DFT results

Within r2SCAN+rVV10, the reaction CH3* + H* → CH4(g) (recombinative desorption) at two bonded surface atoms (Ga-CH3 and N-H) on otherwise bare GaN(10-10) surface with one In in the nearest same-type top site not bonded to the site (1.32 nm² surface cell) is found to have a Bader charge of the reacting Ga atom at the transition state of 1.65 e, a Bader charge of the reacting N atom at the transition state of -1.62 e, a Bader charge of the reacting H atom at the transition state of 0.35 e and a Bader charge of the reacting C atom at the transition state of -0.46 e.